Computed values

| formula | case | functional | remark | peak cross-section of the O K-edge absorption (1st of 3 peaks) [Mb] | peak cross-section of the O K-edge absorption (2nd of 3 peaks) [Mb] | peak cross-section of the O K-edge absorption (3rd of 3 peaks) [Mb] |
|---|---|---|---|---|---|---|
| a-In–Ga–Zn–O with cation ratio In:Ga:Zn = 2:1:3 | O atom (neighbours Zn at 1.95 Å (which has 4 O), Zn at 1.99 Å (4 O), Zn at 2.08 Å (4 O), In at 2.27 Å (6 O)), defect-free quenched configuration #1, spectral broadening 1 eV, measured ZnO peak used as the energy calibration standard | r2SCAN with a full core hole | not checked against measurements; a learned potential made the glass | 1.15 | 0.85 | 0.49 |
| amorphous Ga-Zn-O with Ga:Zn = 5:1 | O atom (neighbours Ga at 1.93 Å (which has 4 O), Ga at 1.95 Å (5 O), Ga at 1.95 Å (3 O), Zn at 2.37 Å (6 O); 2.67 Å from the defect) at an O vacancy (charge 0; the missing O was bonded to 3 Ga; nearest metals Ga at 1.5 Å, Ga at 1.6 Å, Ga at 2.8 Å, Ga at 3.1 Å and Ga at 3.7 Å), convolved with a 1 eV broadening function, energies calibrated on the observed peak of ZnO | LAK with a full core hole on r2SCAN geometries | not checked against measurements; a learned potential made the glass | 1.25 | 0.87 | 0.83 |